Simulation summary

Formula; Symmetry; Method; Result
tetragonal LiGaGeO4; P4_122, no. 91; DFT (r2SCAN); total magnetic moment per atom 0.00 μB per atom
orthorhombic CdZn2MoN4; Pmn2_1, no. 31; Meep, on r2SCAN with the gap of HSE06; "wire-grid extinction ratio (ER) at λ = 193 nm 32.9 dB; wire-grid polarizer transmittance at 193 nm 24 %"